Computed values

tetragonal Sr₅SSe₄(1 0 0) slab (I4/mmm), thickness t = 8.7 Å
functional: r2SCAN+SOC
γ_surf: 0.8 J m⁻²

trigonal Ag₈Cu(0001) slab (P-31m), thickness t = 13.9 Å
functional: r2SCAN
γ_surf: 0.9 J m⁻²

tetragonal PbSn₄S₅(1 0 0) slab (I4), thickness t = 18.3 Å
functional: MACE-MPA-0 (machine-learned potential)
γ_surf: 0.0 J m⁻²

orthorhombic CaPdCd(0 0 1) slab (Pnma), thickness t = 8.4 Å
functional: r2SCAN
γ_surf: 1.0 J m⁻²